Simulation summary

Li2AlIrO4 (P2/m), +2% biaxial strain in the (100) plane
functional: r2SCAN
energy difference ΔE with respect to the unstrained lattice: 9.205 meV/atom
⟨σ∥⟩ (tension positive): 8.075 GPa

TeOS (P2₁/m, monoclinic)
functional: r2SCAN+D3(BJ)
a: 4.274 Å
lattice parameter b: 3.574 Å
unit cell dimension c: 7.429 Å
crystallographic density Dx: 5.168 g/cc
nearest-neighbor distance averaged over all atoms: 2.124 Å
mean S–neighbor distance (2 nearest neighbors): 2.504 Å